First-principles data

r²SCAN run on ordered Hf0.875Zr0.125O2 (I-4m2) finished: mean Bader charge on hafnium atoms = 2.74 e, mean Bader charge on zirconium atoms = 2.70 e, mean Bader charge on oxygen atoms = -1.37 e
r²SCAN run on Ga4TiO8 (C2/m) finished: O 2p PDOS per atom integrated over occupied states = 4.9, O 2p-band center vs. VBM (occupied states) = -2.42 eV